DFT results

compound & symmetry & method & result \\
\hline
C16H24N2NiO10S2 & P-1 & r2SCAN+rVV10 & electron mass (at 15° from [1−10]) 23 m_e; electron mass (at 19° from [110]) 30 m_e \\
SrCCl & C2/m & r2SCAN & electron mass (at 14° from c) 0.69 m_e; electron mass (along b) 1.1 m_e; electron mass (at 14° from the normal to the bc plane) 1.3 m_e \\
Bi12O16F5 & P-1 & r2SCAN & electron mass (along a) 7.3 m_e; electron mass (at 3° from b) 20 m_e \\
YCrO4 & P21/c & r2SCAN+U & electron mass (at 8° from c) 3.1 m_e; electron mass (along b) 4.7 m_e; electron mass (at 8° from the normal to the bc plane) 16 m_e \\
BaPbTeO6 & P312 & r2SCAN & electron mass (in the ab plane) 0.44 m_e; electron mass (along c) 0.74 m_e \\
Ba2VN3 & Cmce & r2SCAN & electron mass (along a) 0.34 m_e; electron mass (along c) 1.7 m_e; electron mass (along b) 2.8 m_e \\
Cu2GaAlO2(AsO4)2 & P2_1 & r2SCAN & electron mass (along b) 15 m_e; electron mass (at 10° from the normal to the bc plane) 22 m_e; electron mass (at 10° from c) 39 m_e \\
CsHg2MnBr8 & P-1 & r2SCAN+U+rVV10 & electron mass (at 23° from [1−10]) 1.4 m_e; electron mass (at 26° from b) 2.6 m_e; electron mass (at 19° from [101]) 3.8 m_e \\
IrF4 & Cmce & r2SCAN+rVV10 & electron mass (along b) 3.5 m_e; electron mass (along a) 9.5 m_e; electron mass (along c) 14 m_e \\
C5H9NOS & P2_1/c & r2SCAN+rVV10 & electron mass (at 6° from c) 1.6 m_e; electron mass (at 6° from the normal to the bc plane) 4.7 m_e; electron mass (along b) 16 m_e \\
Cs3Cd2Br3Cl4 & Immm & r2SCAN+rVV10 & electron mass (along b) 0.29 m_e; electron mass (along a) 0.35 m_e; electron mass (along c) 2.6 m_e \\
NiGa2Se4 & P-3m1 & r2SCAN+rVV10 & electron mass (in the ab plane) 0.15 m_e; electron mass (along c) 0.25 m_e \\